## C4H8N2O2Se [#2], (010) biaxial strain, ε = +1%
PBEsol+D3(BJ) results
hole mass (harmonic mean over directions): 4.499 m_e

## BeCuGaTe3 [#9]
MS1 results
hole mass (harmonic mean over directions): 0.244 m_e

## CISb [#59]
r2SCAN+D3(BJ) results
hole mass (harmonic mean over directions): 1.018 m_e

## Pb3BeSSe3 [Cm]
r²SCAN results
hole mass (harmonic mean over directions): 0.773 m_e
shear modulus (Hill average): 12.41 GPa
Young's modulus (Hill average): 32.27 GPa
Poisson's ratio (Hill average): 0.299
longitudinal speed of sound in a polycrystal: 2.542 km/s

## CsSrBi [#129], under 3 GPa
HLE16 results
hole mass (harmonic mean over directions): 1.105 m_e
median energy of the optical transitions: 3.983 eV

## ordered Mg0.25Hg0.25Zn0.5S [#121]
HLE17 results
hole mass (harmonic mean over directions): 0.594 m_e

## C18H14O2Te2 [P-1]
rVV10 results
hole mass (harmonic mean over directions): 0.767 m_e

## ordered Ga0.125Al0.875P0.25As0.75 [#6], (100) biaxial strain, ε = -1%
PBEsol results
hole mass (harmonic mean over directions): 0.260 m_e
energy relative to the unstrained cell: 1.913 meV/atom
mean in-plane stress, positive in tension: -1.362 GPa

## KAgC2N2 [#166], -1% [1-100] uniaxial strain
r²SCAN results
hole mass (harmonic mean over directions): 2.675 m_e
energy relative to the unstrained cell: 0.251 meV/atom
uniaxial stress, positive in tension: -0.063 GPa

## K3Ba6SbAs2O3 [C2/m]
PBEsol results
hole mass (harmonic mean over directions): 0.186 m_e

## HfZrSiO6 [#107], using the HfZrTiO6 cell parameters
MS-B86bl results
remark: doubtful
hole mass (harmonic mean over directions): 1.069 m_e

## PbHfSiO5 [#15], (100) biaxial strain, ε = -0.75%
r²SCAN results
hole mass (harmonic mean over directions): 1.151 m_e
energy relative to the unstrained cell: 1.789 meV/atom
mean in-plane stress, positive in tension: -2.525 GPa

## ordered In0.75Al0.25P0.75As0.25 [#38]
PBEsol results
hole mass (harmonic mean over directions): 0.135 m_e

## Sr5Bi2OTe [#123], under 4.5 GPa
GLLB-SC results
hole mass (harmonic mean over directions): 0.232 m_e

## SiI3F [#62], under 4.5 GPa
r2SCAN+rVV10 results
remark: doubtful
hole mass (harmonic mean over directions): 0.826 m_e

## C5H12Cl2N4OZn [#2]
HSE06+D3(BJ) results
remark: doubtful
hole mass (harmonic mean over directions): 5.150 m_e